DFT results

* disordered RuO₂ on Ru(0001) with an OH density of 3.8 nm⁻² (ruthenium native-oxide model), reaction WF6 → WF5* + F* (with further changes of bonds), slab cell with a surface area of 1.57 nm²: r2SCAN+rVV10 (remark: this method missed its lab check on barriers; includes a rearrangement of the surface; one patch of a glass that a learned potential made) ΔE‡ (from the adsorbed state) 0.72 eV
* gas-phase reaction SiCl3OC(CH3)(CHC(CH3)(O)) → CH3C(O)CHCCH2 + SiCl3OH: rev-vdW-DF2//PBE0-D3(BJ) (remark: the same calculation in ωB97M-V missed its lab check on main-group barriers) activation enthalpy at 298 K (one step) 278.6 kJ mol⁻¹
* gas-phase reaction TiH → Ti + H: a collision-limit estimate on CCSD(T)//PBE0-D3(BJ) (remark: not checked against measurements; a ground state's spin is unsure; a large T1 diagnostic) log10(k∞,max/s⁻¹) at 200 °C -8.1, log10(k∞,max/s⁻¹) at 300 °C -4.1, log10(k∞,max/s⁻¹) at 400 °C -1.2
* non-crystalline Ga₂O₃, Ga atom (bonded to 5 O; 2.88 Å from the defect) at interstitial H (charge +1; as a hydroxyl; nearest metals Ga at 2.2 Å, Ga at 2.3 Å, Ga at 2.6 Å, Ga at 2.9 Å and Ga at 2.9 Å): DFT (r2SCAN) (remark: such values missed their lab check; a learned potential made the glass; includes a lasting rearrangement of the glass) ⁷¹Ga quadrupolar coupling constant C_Q -17.8 MHz, ηQ 0.48
* single Fe atom on freestanding 1H-MoS₂ monolayer with an S divacancy formed by removing the top and bottom S atoms of one column: r2SCAN+rVV10 (remark: not checked against measurements) through-sheet diffusion barrier from where the atom lands 2.67 eV
* perovskite SrHfO3 with 1 Y for Hf and 1 Nb for Hf in 8 formula units, lowest arrangement found, stress-free, space group P-1: r2SCAN+rVV10 (remark: not checked against measurements) ⟨Sr–X⟩ bond length 2.674 Å, min. Sr bond length 2.435 Å, effective coordination number of Sr 7.9, maximum atomic displacement of Sr relative to its ideal position 0.20 Å, ⟨Hf–X⟩ bond length 2.081 Å, min. Hf bond length 2.031 Å
* Si-O bond breaking by H2O, with assistance from H₂SO₄, in the water-solvated Si(OSiH₃)₂F-OSiH₃ cluster model of SiO₂, associative mechanism, 3 additional explicit waters, preformed etchant complex at 1 mol/L: r2SCAN-D4/SMD//B3LYP-D4 (remark: this method missed its lab check; the change with temperature is unreliable) log10 of the pseudo-first-order Eyring rate constant per bond in s⁻¹ at 80 °C and 1 mol/L preassociated etchant 1.0, log10 of the pseudo-first-order Eyring rate constant per bond in s⁻¹ at 160 °C and 1 mol/L preassociated etchant 1.2
* gas-phase reaction Ti(MeCp)(NH2)3 → Ti(MeCp)(NH2)2 + NH2: a collision-limit estimate on ωB97M(2)//PBE0-D3(BJ) (remark: not checked against measurements) log10(k∞,max/s⁻¹) at 200 °C -17.1, log10(k∞,max/s⁻¹) at 300 °C -10.9, log10(k∞,max/s⁻¹) at 400 °C -6.6
* gaseous Ru(cod)(CO)3, name: tricarbonyl(1,5-cyclooctadiene)ruthenium: PBE0-D3(BJ)//ωB97X-D3(BJ) (remark: not checked against measurements) vertical IE 7.55 eV, adiabatic ionization energy (AIE) 6.71 eV, EA_ad (rearranged anion structure) 0.52 eV, vertical detachment energy of the isomerized anion 1.64 eV
* cubic Ni₃Si (trinickel silicide) (space group Pm3̄m, cubic), Niᵢ defect: RPBE (remark: the same calculation in r2SCAN missed its lab check on diffusion in compounds; uses lower magnetic states in which it wasn't relaxed) migration energy barrier 0.18 eV, activation energy for diffusion (formation + migration), stoichiometric crystal at 300 °C 3.24 eV
* intermediate of the gas-phase ligand exchange MoO2Br2 + Al(N(CH3)2)3 → MoO2(N(CH3)2)Br + Al(N(CH3)2)2Br, singlet state, old and new bonds both present: PBE0-D3(BJ)//ωB97X-D3(BJ) (remark: not checked against measurements) ΔH(298 K) relative to separated reactants -129.5 kJ mol⁻¹
* BC adsorbed on Si-terminated MnP-type RhSi(011) (axes b < a < c): RPBE//rev-vdW-DF2 (remark: the same calculation in rev-vdW-DF2 missed its lab check) formation energy referenced to gas-phase BH₃, CH₄ and H₂ 2.40 eV
* fluorite-type platinum dialuminide: r2SCAN+SOC (remark: not checked against measurements) ρ₀λ product (constant mean free path approximation) 8.57 ×10⁻¹⁶ Ω m²
* clean RuAl(110) slab, Ru atom (in C8H10O2Ru; bonded to 6 C, and to 2 Al of the surface) of reacted tricarbonyl(2,3-dimethylbutadiene)ruthenium (split into C8H10O2Ru (on Al and Ru) and CO (on Ru)), at a coverage of 1.00/nm²: r2SCAN on r2SCAN+rVV10 geometries (remark: other products may be lower) Bader charge on Ru in the ground state 0.07 e, QTAIM charge of Ru in the presence of the core hole, including the hole's charge -0.19 e, increase in the adsorbate's Bader electron population with the core hole (an overestimate of the charge transfer) 0.91
* Cl at the coincidence interface of Ir(111) with TiN(001), one solute atom per 1.02 nm², matched at 16:11 surface cells, rotated by 4.3°, TiN strained by 3.6% and 0.3%: DFT (r2SCAN) (remark: not checked against measurements; an idealized interface, with no sites tried inside the TiN) impurity segregation energy from substitutional solution in bulk iridium, energetically most favourable site (negative if bound) -2.36 eV
* gaseous GeMe(vinyl)⁻, doublet, anion of: methyl(vinyl)germanium: ωB97X-D3(BJ) ZPE 2.076 eV
* first intermediate on the reaction path for Ge–Si cleavage by OH⁻(aq) in SiGe modeled as the Ge(GeH₃)(SiH₃)(OH)-SiH₃ cluster, 3 further explicit waters, etchant at 1 mol/L, associative path; at this point: adduct: ωB97M-V/SMD//B3LYP-D4 Ge–Si(leaving group) Wiberg bond index 0.96, IAO charge on the central Ge atom 0.38 e, q_IAO(leaving Si) 0.41 e
* rhombohedral PtBr₃ (platinum tribromide) (space group R3̄, rhombohedral): r2SCAN+rVV10//rev-vdW-DF2 (remark: not checked against measurements) Gibbs formation energy at 200 °C under 1 bar Br₂, from solid Pt, harmonic phonons -0.246 eV/atom, Gibbs formation energy at 300 °C under 1 bar Br₂, from solid Pt, harmonic phonons -0.186 eV/atom, Gibbs formation energy at 400 °C under 1 bar Br₂, from solid Pt, harmonic phonons -0.127 eV/atom
* gaseous ZrMeF2⁺, singlet, cation of: difluoro(methyl)zirconium: ωB97X-D3(BJ) Hirshfeld charge on Zr 1.36 e, Hirshfeld (stockholder) charge of the coordinated methyl group 0.01 e, Hirshfeld charge per F atom -0.18 e
* the gas-phase reaction [Ca(NEt2)2]2 → 2 Ca(NEt2)2: a collision-limit estimate on PBE0-D3(BJ) (remark: not checked against measurements) log10(k∞,max/s⁻¹) at 200 °C -3.7, log10(k∞,max/s⁻¹) at 300 °C 0.6, log10(k∞,max/s⁻¹) at 400 °C 3.6
* gas-phase reaction Pd(dmap)2 → Pd(dmap) + dmap, dmap: 1-dimethylamino-2-propoxo: a collision-limit estimate on ωB97M-V//PBE0-D3(BJ) (remark: not checked against measurements; unsure, as CCSD(T) disagrees) log10(k∞,max/s⁻¹) at 200 °C -20.7, log10(k∞,max/s⁻¹) at 300 °C -13.1, log10(k∞,max/s⁻¹) at 400 °C -7.8
* dissociation of adsorbed CHNH into adsorbed CNH and an adsorbed H atom on Si-terminated PtSi(011) (axes b < a < c): RPBE//rev-vdW-DF2 (remark: not checked against measurements) energy of reaction with all species adsorbed separately 0.41 eV
* transition state for the gas-phase protolysis reaction SiH₂Cl₂ + H₂O₂ → SiHCl₂OOH + H₂, reaction path with 2S+1 = 1: ωB97X-D3(BJ) incipient H–H bond length 1.13 Å, Mayer bond order (MBO) of the H–H bond being formed 0.34
* the reaction CN* → C* + N* on Al/Co-terminated CoAl(110): rev-vdW-DF2 dTS(C-N), breaking bond 1.89 Å, ν_imag of the transition state (magnitude, slab frozen) 380 cm^-1, net Bader charge of the adsorbate at the transition state -2.60 e, ZPE correction to the forward barrier -0.05 eV
* dissociation of gaseous GeBr₃I⁺ into GeBr₂I and Br⁺: ωB97M-V//ωB97X-D3(BJ) (remark: not checked against measurements) energy of dissociation at 0 K 4.92 eV
* a C dangling bond (backed by three Si) near the interface of SiO2 on 4H-SiC(1-100), 0.4 Å into the 4H-SiC from interface 1: hybrid DFT (HSE06) (remark: one site in one model; this method failed its lab check) defect level (0/-1) above EV of 4H-SiC 1.78 eV, 0/-1 transition level below the CBM of 4H-SiC 1.35 eV, (0/-1) charge transition level above the a-SiO₂ VBM 3.93 eV, E_CBM(a-SiO₂) − ε(0/-1) 3.54 eV
* orthorhombic Pd₂Ta (space group Immm, orthorhombic): DFT-PBEsol (remark: not checked against measurements) ballistic conductance per unit area across the (001) plane 0.510 ×10¹⁵ S/m², ballistic conductance per unit area across the (100) plane 0.981 ×10¹⁵ S/m², ballistic conductance per unit area across the (010) plane 0.919 ×10¹⁵ S/m², ballistic conductance per unit area across the (110) plane 0.958 ×10¹⁵ S/m², ballistic conductance per unit area across the (101) plane 0.960 ×10¹⁵ S/m², ballistic conductance per unit area across the (011) plane 0.860 ×10¹⁵ S/m²
* gas-phase reaction RuO4 + Si(CH3)(OSiH3)3 → RuO3(OSi(OSiH3)3)(CH3), second reactant: a molecular model of a methyl; surface modeled: a low-k organosilicate: transition-state theory with Eckart tunneling on ωB97M-V//ωB97X-D3(BJ) (remark: not checked against measurements; spin-contaminated) log10 of the bimolecular rate constant in cm³/(molecule·s) at 100 °C (high-pressure limit) -48.4, log10 of the bimolecular rate constant in cm³/(molecule·s) at 200 °C (high-pressure limit) -41.3, log10 of the bimolecular rate constant in cm³/(molecule·s) at 300 °C (high-pressure limit) -36.6, log10 of the bimolecular rate constant in cm³/(molecule·s) at 400 °C (high-pressure limit) -33.3
* alpha-quartz silica, Oᵢ defect, charge +1, spin 1/2, about C1 symmetry, nucleus: Si with 4 O at 1.58 to 1.77 Å, 2.65 Å from the atom with the most spin: DD-PBE0 on HSE06 geometries spin density integrated over the atom's Voronoi cell -0.004 electrons
* AlF* + * → Al* + F* on Mo(321), with * a surface site: r2SCAN+rVV10//rev-vdW-DF2 (remark: the same calculation in rev-vdW-DF2 missed its lab check) activation energy (Ea) relative to the adsorbed reactant state 0.40 eV, apparent activation energy relative to the gas-phase reactant -3.19 eV
* octafluorocyclobutane adsorbed on bare Si(100), with buckled dimers (p(2×2)), adsorbed without dissociation, 0.85/nm²: r2SCAN+rVV10 (remark: at best metastable, as a reacted form is lower in r2SCAN+rVV10) deformation energy of the substrate 0.00 eV, adsorbate deformation energy 0.00 eV, ΔE_int of the deformed adsorbate and slab -0.39 eV, nonlocal vdW term of the adsorption energy -0.29 eV
* 4H-SiC (space group P63mc), B on C's site next to interstitial O, 4H polytype, charge 0, spin 1/2, on the hexagonal site of C, about Cs symmetry, nucleus: Si with 1 O at 1.85 Å, 3 C at 1.86 to 1.91 Å and 1 B at 2.09 Å, 2.09 Å from the atom with the most spin: hybrid DFT (HSE06) (remark: this charge is never the stable one; the isotropic part lacks core polarization) ²⁹Si Fermi contact term -56.1 MHz, A_dip(²⁹Si) (A∥ = A_iso + 2A_dip) -18.2 MHz